formula, space group, method, D_sw [meV Å²], exchange stiffness constant [pJ/m]
Fr2NaCdF6, Fm-3m, r2SCAN, 377, 0.82
trigonal SrBiPtO₆, P312, r2SCAN, 451, 1.3
trigonal YCr₂O₆, P3̄1m, r2SCAN, 644, 7.6
trigonal SrAcOsO₆, P3̄1c, r2SCAN, 731, 2.1
Hf2Co2Ga, Immm, r2SCAN, 629, 5.0
Ag4HfF10, I4/m, r2SCAN, 154, 0.62
rhombohedral Ag₃RuO₃F₃, R3, r2SCAN, 206, 1.2
ScTaCo4, F-43m, r2SCAN, 341, 7.4
cubic CaAg₃Ni₄O₁₂, Im3̄, r2SCAN, 949, 5.7
Ag2InF6, P42/mnm, r2SCAN, 439, 1.3
trigonal Sr₃Fe₂GaO₉, P3̄m1, r2SCAN, 248, 4.1
hexagonal Ti₃Ni₂IrGa₃, P6̄2m, r2SCAN, 255, 1.3
hexagonal Nb₂Co₃Ge, P6₃/mmc, r2SCAN, 546, 17
Hf2V3Mn, R-3m, r2SCAN, 2070, 14
tetragonal V₂CrRh, P4/mmm, r2SCAN, 3070, 24
tetragonal Sc₂HfZn₅, I4/mmm, r2SCAN, 759, 1.2